TaPtCu4 in F-43m was studied in HSE06, where its electronic density of states near the Fermi level (within about 0.4 eV) equals 0.338 states/eV per atom.

Within PBEsol, Ti substituting for Zr (site 2 of 2) in ScHfZr2 in Pnma (1 in 16) is found to have an electronic density of states near the Fermi level (within about 0.4 eV) of 1.036 states/eV per atom.

Within r2SCAN, GaAlAsSb in Pmm2 is found to have a unit cell dimension a of 3.796 angstrom, a unit-cell edge length b of 5.341 angstrom and a c of 12.87 angstrom.

Y6Rh5Pd in Cmmm was studied in EV93, where its electronic density of states near the Fermi level (within about 0.4 eV) equals 0.511 states/eV per atom.

Within rev-vdW-DF2, HfTaSe4 in P-1 is found to have an electronic density of states near the Fermi level (within about 0.4 eV) of 0.389 states/eV per atom.

Within vdW-DF2, a neutral Sr vacancy in SrZn3Ga in I4mm (25-atom cell, from the pure elements) (remark: doubtful: it includes the strain energy of another functional's geometry) is found to have a formation energy of 2.58 eV.

The (001) surface of ReSeTe in F-43m (15.3 Å film) was studied in PET-MAD-S 1.6 (machine-learned potential), where its γ_surf equals 0.57 J/m².

A (0001) film of Ir (about 13 Å thick, with Pd for the outermost Ir) was studied in PBEsol, where its average nearest-neighbor distance ⟨dNN⟩ equals 2.676 angstrom, its thickness t measured between outermost atomic centres equals 11.02 angstrom and its substituent–host nearest-neighbor distance in the film equals 2.730 angstrom.

A Zr atom occupying a Hf lattice site in HfTaMn2 in P4/mmm (1 in 8) was studied in PBEsol, where its electronic density of states near the Fermi level (within about 0.4 eV) equals 0.856 states/eV per atom, its spin polarisation near the Fermi level equals -11.36 %, its net spin magnetisation per cell equals 2.093 μB and its largest single-site spin moment (m_max) equals 0.191 μB.

A slab cut parallel to the (100) plane of InAl2P2As (about 8 Å thick (on the ordered crystal's own axes), with Sb for the outermost As) was studied in HSE06, where its calculated bandgap equals 1.28 eV.

Within r2SCAN, the (10-10) surface of Rb2CdSnCl6 in R-3 (6.6 Å film) is found to have a calculated bandgap of 2.95 eV.

Within HSE06, the GaSiO3 (10-11) surface in P-31m (10.1 Å film) is found to have a calculated bandgap of 4.77 eV.

Within PBEsol, Si substituting for Ge in a sheet of TaGeTe4 (1 in 6) is found to have a substitution energy of 0.06 eV.

The (010) surface of MnFe5Co2 in Cmm2 (9.9 Å film) was studied in MACE-MPA-0 (machine-learned potential), where its γ_surf equals 2.37 J/m².

Within PBEsol, Ag substituting for Pd in Pd2In3 in P-3m1 (1 in 12) is found to have an electronic density of states near the Fermi level (within about 0.4 eV) of 0.272 states/eV per atom.

Within r2SCAN, the RbGaP (010) surface in C2/m (5.9 Å film) is found to have an ionization potential (IP) of 2.67 eV.

Within HSE12s, TaNb3Ru4 in P4/mmm is found to have a calculated bandgap of 0.00 eV.

A neutral In vacancy defect (site 2 of 4) in EuAg4In8 in C2/m (26-atom cell, from the pure elements) was studied in PBEsol, where its formation energy equals 0.52 eV.

Bi2WO6 in C2/m was studied in PBEsol, where its average distance between Bi and its 6 nearest neighbours equals 2.420 angstrom.

Within LDA, BaNi2Ge in R-3m is found to have an electronic density of states near the Fermi level (within about 0.2 eV) of 0.799 states/eV per atom and a ⟨vF⟩ of 3.802 10⁵ m/s.

A slab cut parallel to the (10-10) plane of RuZn2Si (about 10 Å thick (on the ordered crystal's own axes), with Fe for the outermost Ru) was studied in r2SCAN, where its electronic density of states near the Fermi level (within about 0.2 eV) equals 0.372 states/eV per atom, its spin polarisation near the Fermi level equals -18.79 % and its largest single-site spin moment (m_max) equals 2.557 μB.

the GdAl2Si2 (11-20) surface in P-3m1 (6.3 Å film) was studied in PBEsol, where its magnetic moment equals 1.42 μB per atom.

Within r2SCAN, Rb2K2Mg4Bi3Sb in I4mm is found to have a Debye temperature from elastic wave velocities of 178.0 K.

A neutral S vacancy defect (site 3 of 4) in Y2MnS4 in Cmc2_1 (28-atom cell) was studied in PBEsol+DMFT (remark: not the ground state), where its largest screened d-shell local moment in the paramagnetic phase equals 4.779 μB and its maximum equal-time d-shell moment equals 4.802 μB.